First-principles data

Compound & Symmetry & System & Theory & ΔE for the lowest-energy Ba↔Ca site swap [eV] \\
\hline
Ba$_{2}$CaGe$_{2}$N$_{2}$ & P2$_{1}$/m & elements: Ba and Ca & r2SCAN & 0.30 \\